{"compound": "Zn5Se2Te3", "space_group": "R3m", "method": "PBEsol", "length of lattice vector a [angstrom]": 4.177, "c [angstrom]": 51.02, "mass density [g/cc]": 5.606, "mean nearest-neighbour distance [angstrom]": 2.525, "shortest bond length from Te to its first coordination sphere [angstrom]": 2.590, "first-shell Te bond distance (max.) [angstrom]": 2.627}
{"compound": "CdPSe3", "space_group": "R-3", "system": "+1% biaxial strain in the (0001) plane", "method": "r2SCAN+D3(BJ)", "energy difference ΔE with respect to the unstrained lattice [meV/atom]": 1.488, "avg. in-plane stress (+ = tension) [GPa]": 1.079}
{"compound": "CoRh7Ru6", "space_group": "P3m1", "system": "-2% biaxial strain parallel to (0001)", "method": "MACE-MPA-0 (machine-learned potential)", "energy difference ΔE with respect to the unstrained lattice [meV/atom]": 24.55, "avg. in-plane stress (+ = tension) [GPa]": -14.91}
{"compound": "TiSiC2", "space_group": "P63mc", "system": "-1% biaxial strain in the (0001) plane", "method": "PBEsol", "length of lattice vector a [angstrom]": 3.189, "c [angstrom]": 10.39, "mass density [g/cc]": 3.627, "mean nearest-neighbour distance [angstrom]": 1.909, "shortest bond length from Ti to its first coordination sphere [angstrom]": 1.963, "first-shell Ti bond distance (max.) [angstrom]": 2.103}
{"compound": "W3Mo5N8", "space_group": "P-3m1", "system": "-3% uniaxial strain along [1-100]", "method": "r2SCAN", "length of lattice vector a [angstrom]": 2.792, "c [angstrom]": 23.11, "mass density [g/cc]": 11.94, "mean nearest-neighbour distance [angstrom]": 2.135, "shortest bond length from W to its first coordination sphere [angstrom]": 2.102, "first-shell W bond distance (max.) [angstrom]": 2.242}
{"compound": "cubic lead titanium oxide", "system": "starting from the Pm-3m structure", "method": "PBEsol", "theoretical bandgap [eV]": 1.6}
{"compound": "Al2Ga2PSb3", "space_group": "P-4m2", "method": "PBE", "remark": "doubtful: it includes the strain energy of another functional's geometry", "ΔH_f [eV atom⁻¹]": -0.2}
{"compound": "SnGeSSe", "system": "freestanding sheet, biaxial in-plane strain ε = +2%", "method": "LDA", "remark": "doubtful", "electron affinity [eV]": 4.0}